Within MS-B86bl, Cu$_6$Zn$_6$In in C2/m is found to have a density of states within about 0.4 eV of the Fermi level of 0.209 states/eV per atom.